Compound & System & Functional & Remark & Result \\
\hline
amorphous SiO$_{2}$ with 4.1×10¹⁴ OH/cm² & reaction O-H* + Hf(OiPr)4 → O-Hf(OiPr)3* + iPrOH (Hf(OiPr)4 = tetraisopropoxohafnium), 1.45 nm² surface unit cell, gas-phase pressure of 10 Pa & transition-state theory on HSE06-D3(BJ)//r2SCAN+rVV10 & r2SCAN+rVV10 missed its lab check on sticking probabilities; a lower path may exist; one patch of a glass that a learned potential made; the slab has a lower form & log10 of the net turnover frequency in s⁻¹ at 150 °C, neglecting competing reactions 4.1; log10 of the net turnover frequency in s⁻¹ at 250 °C, neglecting competing reactions 4.1; log10 of the net turnover frequency in s⁻¹ at 350 °C, neglecting competing reactions 4.0; log10 of the net turnover frequency in s⁻¹ at 450 °C, neglecting competing reactions 3.8 \\
Ru(0001) (clean surface) & reaction Hf(MeCp)2Me(OMe) → C14H19HfO* + H* (by C-H scission; Hf(MeCp)2Me(OMe) = methoxo(methyl)bis(methylcyclopentadienyl)hafnium) at a full inhibitor layer of aniline (bound by aniline → C6H6N* + ½ H2; 1.9 per nm²), 1.57 nm² surface unit cell, gas-phase pressure of 10 Pa & transition-state theory on rev-vdW-DF2//r2SCAN+rVV10 & not checked against measurements; assumes that the H is carried off; with estimated vibrations & log10 of the net turnover frequency in s⁻¹ at 150 °C, neglecting competing reactions 0.5; log10 of the net turnover frequency in s⁻¹ at 250 °C, neglecting competing reactions -0.5; log10 of the net turnover frequency in s⁻¹ at 350 °C, neglecting competing reactions -1.1 \\
amorphous Si$_{3}$N$_{4}$ film surface with NH$_{2}$ and NH site densities of 4.3 and 4.3 nm⁻², respectively & reaction MeSO3H → CH3SO3* + H* (MeSO3H = methanesulfonic acid), 1.16 nm² surface unit cell, gas-phase pressure of 10 Pa & transition-state theory on optB88-vdW//r2SCAN+rVV10 & r2SCAN+rVV10 missed its lab check on sticking probabilities; its edge-sharing tetrahedra may be unusually reactive; no saddle was found; one patch of a glass that a learned potential made; the product can fall back, so it assumes a further step that takes 1 s; the slab has a lower form & log10 of the net turnover frequency in s⁻¹ at 150 °C, neglecting competing reactions 4.4; log10 of the net turnover frequency in s⁻¹ at 250 °C, neglecting competing reactions 3.5; log10 of the net turnover frequency in s⁻¹ at 350 °C, neglecting competing reactions 0.8; log10 of the net turnover frequency in s⁻¹ at 450 °C, neglecting competing reactions -1.2 \\